First-principles data

| crystal | space group | theory | bulk modulus [GPa] |
|---|---|---|---|
| Nd2MgGe2 | P4/mbm | r²SCAN | 71 |